DFT results

We ran HSE12s on Ti incorporated on the Sc sublattice (next to 3 As, 1 Ge and 2 Se) in Sc4GeAs2Se (P2/m) (25% Ti) and found that its density of states within about 0.4 eV of the Fermi level is 0.259 states/eV per atom.